Q: What does r²SCAN+D4 give for a neutral vacant Zn site (10-fold site) in SrAg9Zn3 [C2/m] (26-atom cell, from the pure elements)?
A: The formation enthalpy is 1.0 eV.

Task: estimate the DFT-PBEsol result for a neutral Co vacancy (next to 11 Co and 1 Ni) in Co8Ni [I4/mmm] (27-atom cell, Ni-rich).
Answer: formation enthalpy 2.0 eV

Task: estimate the BEEF-vdW result for neutral Pd on the In site in SrPd4In [F-43m] (24-atom cell, from the pure elements).
Answer: formation enthalpy 1.1 eV

Task: estimate the PET-OMAD-S (machine-learned potential) result for a neutral vacant Zr site (next to 8 In, 1 Mg and 3 Zr) in MgZr5In6 [P-1] (24-atom cell, from the pure elements).
Answer: formation enthalpy 1.3 eV

Q: What does r²SCAN+rVV10 give for a neutral vacant Mg site in Mg2CoAl3 [P6_3/mmc] (36-atom cell, from the pure elements)?
A: The formation enthalpy is 1.9 eV.

Task: estimate the DFT-PBEsol result for a neutral Co vacancy (14-fold site) in Ru2Co3Al5 [P4/mmm] (40-atom cell, from the pure elements).
Answer: formation enthalpy 1.5 eV

Task: estimate the PET-MAD-S 1.6 (machine-learned potential) result for neutral Ca on the Mg site (site 3 of 3) in CaMg5Sc4 [P4/mmm] (40-atom cell, from the pure elements).
Answer: formation enthalpy 1.2 eV

Task: estimate the DFT (r2SCAN) result for a neutral Y-on-Ir antisite (4-fold site) in Y4Ir7Ge6 [Im-3m] (34-atom cell, from the pure elements).
Answer: formation enthalpy 2.3 eV

Q: What does PET-OMat-S (machine-learned potential) give for neutral Fe on the Ca site in Ca6FeN5 [P6_3/mcm] (24-atom cell, from the pure elements)?
A: The formation enthalpy is 2.0 eV.

Task: estimate the r²SCAN+SOC result for a neutral Rh vacancy (site 2 of 4) in Mg3LaRh8 [Cm] (36-atom cell, from the pure elements) (remark: doubtful: it includes the strain energy of another functional's geometry).
Answer: formation enthalpy 1.3 eV

Q: What does r²SCAN+SOC give for a neutral vacant Pt site (3-fold site) in Ca3Pt4Si2 [C2/m] (27-atom cell, from the pure elements) (remark: doubtful: it includes the strain energy of another functional's geometry)?
A: The formation enthalpy is 2.1 eV.

Task: estimate the DFT-PBEsol result for neutral Cu on the vanadium site in V2CuAl [P4/mmm] (32-atom cell, from the pure elements).
Answer: formation enthalpy 0.6 eV

Q: What does hybrid DFT (HSE06) give for a neutral vacant Zn site (next to 4 Te) in HgZn4STe4 [Cm] (30-atom cell, from the pure elements) (remark: doubtful: it includes the strain energy of another functional's geometry)?
A: The formation enthalpy is 3.3 eV.

Q: What does DFT (LDA) give for a neutral Al-on-Ni antisite in VNi2Al [P4/mmm] (32-atom cell, from the pure elements) (remark: doubtful: it includes the strain energy of another functional's geometry)?
A: The formation enthalpy is 0.6 eV.

Q: What does DFT (r2SCAN) give for a neutral Au vacancy in Sc3AuO [I4/mcm] (30-atom cell, from the pure elements)?
A: The formation enthalpy is 4.4 eV.

Q: What does DFT-PBEsol give for a neutral vacant Ga site (site 5 of 8) in ordered GaP0.625Sb0.375 [Pm] (32-atom cell, from the pure elements) (remark: doubtful)?
A: The formation enthalpy is 2.9 eV.

Q: What does DFT (r2SCAN) give for a neutral vacant Sb site (site 2 of 4) in In6AlSb7 [I-4m2] (28-atom cell, from the pure elements)?
A: The formation enthalpy is 2.4 eV.

Q: What does DFT (r2SCAN) give for a neutral vacant F site (site 3 of 3) in AgHgF6 [P-1] (32-atom cell, from the pure elements) (remark: doubtful: it includes the strain energy of another functional's geometry)?
A: The formation enthalpy is 0.8 eV.

Task: estimate the DFT-PBEsol result for a neutral vacant Sc site (site 2 of 2) in LiSc2BiO6 [R3] (40-atom cell, from the pure elements).
Answer: formation enthalpy 13.0 eV

Q: What does hybrid DFT (HSE06) give for a neutral Si vacancy in BaAl2Si2 [I4/mmm] (25-atom cell, from the pure elements) (remark: doubtful: it includes the strain energy of another functional's geometry)?
A: The formation enthalpy is 1.0 eV.

Q: What does hybrid DFT (HSE06) give for a neutral vacant In site (site 1 of 3) in Ca2AgIn8 [P4/mmm] (33-atom cell, from the pure elements) (remark: doubtful: it includes the strain energy of another functional's geometry)?
A: The formation enthalpy is 0.6 eV.

Task: estimate the DFT-PBEsol result for a neutral vacant Ir site (next to 9 Ir and 3 Rh) in Ir4Rh [R-3m] (35-atom cell, Rh-rich).
Answer: formation enthalpy 2.0 eV

Q: What does DFT (r2SCAN) give for neutral Si on the Co site in CoIrSi4 [P4/mmm] (24-atom cell, from the pure elements)?
A: The formation enthalpy is 2.6 eV.

Task: estimate the AM05 result for a neutral vacant Te site (next to 2 Hf and 1 Zr) in a sheet of HfZrS2Te2 (36-atom cell, from the pure elements) (remark: doubtful: it includes the strain energy of another functional's geometry).
Answer: formation enthalpy 2.1 eV

Q: What does DFT (r2SCAN) give for neutral Ga on the Sb site (site 1 of 2) in Ga8N3P3Sb2 [Pm] (32-atom cell, from the pure elements)?
A: The formation enthalpy is 0.5 eV.

Q: What does rMS-RPBEl give for a neutral Pt vacancy in Rh2PtIn [P4/mmm] (32-atom cell, from the pure elements) (remark: doubtful: it includes the strain energy of another functional's geometry)?
A: The formation enthalpy is 2.0 eV.

Q: What does DFT (r2SCAN) give for a neutral vacant Te site (site 1 of 2) in Sc4BiTe2Se [P2/m] (32-atom cell, from the pure elements)?
A: The formation enthalpy is 3.7 eV.

Task: estimate the DFT-PBEsol result for a neutral vacant Pd site (site 2 of 4) in Cr2Pd9Sb [P4/mmm] (24-atom cell, from the pure elements).
Answer: formation enthalpy 1.8 eV

Task: estimate the PET-OMat-S (machine-learned potential) result for a neutral vacant Ba site in LiBa4Ta3O12 [Im-3m] (40-atom cell, from the pure elements).
Answer: formation enthalpy 8.0 eV

Q: What does hybrid DFT (HSE06) give for a neutral vacant W site (site 1 of 3) in W3MoS3Te5 [P1] (24-atom cell, from the pure elements) (remark: doubtful: it includes the strain energy of another functional's geometry)?
A: The formation enthalpy is 3.4 eV.

Task: estimate the mBEEF result for a neutral vacant Al site in Ca2AlO4 [I4/mmm] (35-atom cell, from the pure elements) (remark: doubtful: it includes the strain energy of another functional's geometry).
Answer: formation enthalpy 13.4 eV

Q: What does SevenNet-l3i5 (machine-learned potential) give for a neutral Cu interstitial in Gd6BiO12 [R-3] (38-atom cell, from the pure elements)?
A: The formation enthalpy is -0.6 eV.